Simulation summary

Compound, Space group, Case, Functional, Remark, Formation energy [eV per atom]
ordered Ta0.5Nb0.5VCr, "P-4m2, no. 115", 2 + 2 superlattice, OFR2, -, -0.12
CsRbAgCuTe2, "P3m1, no. 156", 1 + 1 superlattice, PET-MAD-S 1.6 (machine-learned potential), -, -0.73
V2Ru3Ir3, R-3m, 1 + 1 superlattice, SOGGA, -, -0.32
Cu6TiIn, "P21/m, no. 11", 2 + 2 superlattice, r2SCAN+SOC, doubtful: it includes the strain energy of another functional's geometry, -0.05
NaPoSeS, "I-4m2, no. 119", 1 + 1 superlattice, DFT-r2SCAN, -, -0.59
Ru2BiSb, "P21/c, no. 14", 2 + 2 superlattice, DFT-r2SCAN, -, 0.07
AgCdInS3, "Cm, no. 8", -, DFT-r2SCAN, -, -0.64
Y2N, "P63mc, no. 186", -, DFT-r2SCAN, -, -1.26
CoPd3, "P63/mmc, no. 194", -, DFT-r2SCAN, doubtful: it includes the strain energy of another functional's geometry, 0.03
Ni5CuSb2, "R-3m, no. 166", -, DFT (LDA), doubtful: it includes the strain energy of another functional's geometry, -0.05
CsKCAs2, "C2/m, no. 12", 2 + 2 superlattice, DFT-PBEsol, -, 0.06
magnesium metastannate, "Cmcm, no. 63", -, DFT-PBEsol, -, -2.07
ordered ScTa0.5Nb0.5N2, "R3m, no. 160", 2 + 2 superlattice, DFT-r2SCAN, -, -1.77
CdY3Al2, "P4/mmm, no. 123", -, r2SCAN+SOC, -, -0.45
BaCaAg4, Pmmm, 1 + 1 superlattice, SevenNet-0 (machine-learned potential), -, -0.28
SnBiTe3, "P21/m, no. 11", -, rev-vdW-DF2, -, -0.21